First-principles data

Rb3CeY2O6 [C2/m] | r2SCAN+U | formation energy: -2.99 eV per atom
Li2AgPdF6 [P1] | r2SCAN meta-GGA | formation energy: -2.08 eV per atom